{"formula": "bare Ir(111) slab", "case": "surface Ir atom (bonded to 9 Ir, and to N of the adsorbate; 0.1 Å above the adsorbate-free surface's top heavy atom) beside intact adsorbed aniline, coverage = 0.98/nm2", "xc": "RPBE ΔSCF on r2SCAN+rVV10 geometries", "remark": "its lab check passed, but had no case like this", "iridium 4f7/2 electron binding energy below the Fermi level after calibration against a single experimental peak [eV]": 60.64, "Ir 4f7/2 core-level shift with respect to the substrate line [eV]": -0.17}